First-principles data

Within r²SCAN, Fe₃Si₂Ti(11-20) surface (P-3m1, no. 164) (spin polarisation off) is found to have a surface energy of 2.77 J/m2.
Within r²SCAN, the (110) surface of AlTi3Mo2N3 (P4/mmm) is found to have a surface energy of 1.63 J/m2.
Within r²SCAN, the (10-11) surface of CuIn3S4 (R3m) (remark: perhaps lowered by a distortion) is found to have a surface energy of 0.33 J/m2.
Within r²SCAN, Be₃MoN₄(111) surface (P-43m, no. 215) is found to have a surface energy of 1.64 J/m2.
Within r²SCAN, the (100) surface of TiNiZn2 (F-43m) (no spin) is found to have a surface energy of 2.01 J/m2.
Within r2SCAN+rVV10, AuH₃K(131) surface (Cmmm, no. 65) is found to have a surface energy of 0.23 J/m2.
The (210) surface of RbAgCdTe2 (Pnma) was studied in r2SCAN+rVV10, where its surface energy equals 0.42 J/m2.
C₃Hf₂Zr(01-12) surface (P-3m1, no. 164) was studied in r²SCAN, where its surface energy equals 1.82 J/m2.
A (41-50)-oriented surface of BaHfF₆ (barium hexafluorohafnate) (R-3, no. 148) was studied in r²SCAN, where its surface energy equals 0.34 J/m2.
GeSi₁₃Ta₃W₄(001) surface (C2, no. 5) was studied in r2SCAN+rVV10, where its surface energy equals 2.40 J/m2.
OsSb₃Th(101) surface (Pbcm, no. 57) was studied in r²SCAN, where its surface energy equals 1.04 J/m2.
ordered Ge₀.₅Si₀.₅(21-2) surface (P2₁, no. 4) was studied in r²SCAN (remark: may be polar), where its surface energy equals 1.40 J/m2.
Within GGA-PBEsol, C₉MgSi₉(0001) surface (P3m1, no. 156) is found to have a surface energy of 1.96 J/m2.
Within r²SCAN, the (110) surface of BeB2S4 (Pc) (remark: may be polar) is found to have a surface energy of 0.60 J/m2.
Within r²SCAN, the (010) surface of Hf8C4N3 (C2/m) is found to have a surface energy of 1.87 J/m2.
The (100) surface of Ba2HfTaO6 (Fm-3m) was studied in r²SCAN, where its surface energy equals 1.25 J/m2.
In₂NdO₆Y(2-1-11) surface (P31m, no. 157) was studied in r2SCAN+rVV10 (remark: may be polar), where its surface energy equals 1.57 J/m2.
Within r²SCAN, Ga₃Ge₈K₃Sn₁₂(111) surface (Pm-3n, no. 223) is found to have a surface energy of 0.63 J/m2.
Al₅LaMg₇(101) surface (Imm2, no. 44) was studied in r²SCAN, where its surface energy equals 0.82 J/m2.
ordered SiTe₀.₅S₁.₅(10-1) surface (C2, no. 5) was studied in r²SCAN, where its surface energy equals 0.58 J/m2.
Within r²SCAN, Re₂TaTi(100) surface (P4/mmm, no. 123) is found to have a surface energy of 3.26 J/m2.
tetragonal silicon disulfide(112) surface was studied in r²SCAN, where its surface energy equals 0.66 J/m2.
The (11-23) surface of Nd4Ti3O12 (R-3) was studied in r²SCAN, where its surface energy equals 1.30 J/m2.
Within r2SCAN+rVV10, Sn(C₂H₆)(HF)₂F₂·2H₂O(100) surface (P1, no. 1) (remark: perhaps lowered by a distortion) is found to have a surface energy of 0.18 J/m2.
Within r²SCAN, In₂Mg₂PtRu(110) surface (P4₂/nnm, no. 134) is found to have a surface energy of 1.13 J/m2.
GeNi₃(110) surface (I4/mmm, no. 139) (spin polarisation off) was studied in r²SCAN, where its surface energy equals 1.98 J/m2.
BC₂ClF₁₂OS(112) surface (P1, no. 1) was studied in r2SCAN+D4, where its surface energy equals 0.07 J/m2.
A (211)-oriented surface of OF₂ (oxygen difluoride) (Aea2, no. 41) was studied in r2SCAN+rVV10, where its surface energy equals 0.09 J/m2.
Ga₄Ir₃Zn(113) surface (P-4n2, no. 118) was studied in r²SCAN, where its surface energy equals 1.58 J/m2.
Within r²SCAN, the (001) surface of CsBaVO4 (P212121) is found to have a surface energy of 0.44 J/m2.
Within r²SCAN, a (110)-oriented surface of Bi₂MgO₆ (magnesium bismuthate) (P4₂/mnm, no. 136) (remark: may be polar) is found to have a surface energy of 1.10 J/m2.
Within r2SCAN+D4, PtSSe(0001) surface (R3m, no. 160) is found to have a surface energy of 0.18 J/m2.